* strontium indium sulfide (SrIn<sub>2</sub>S<sub>4</sub>) in Pnma, No. 62: r2SCAN+rVV10 net spin moment 0.0 μB per atom